Calculated properties

Mn<sub>2</sub>ScB<sub>6</sub> (Immm), on the lattice of YMn2B6 / r²SCAN / reflectance (589 nm): 51.99 % / real part of the complex refractive index at 589 nm: 2.941 / Im(ñ) at 589 nm: 2.996 / real part of the complex refractive index at 193 nm: 1.887 / Im(ñ) at 193 nm: 2.027
TiCrSiC<sub>3</sub> (P3m1) / PBEsol+DMFT / maximum long-time d-shell magnetic moment in the paramagnetic phase: 1.360 μ_B / highest instantaneous on-site magnetic moment of the d electrons: 2.224 μ_B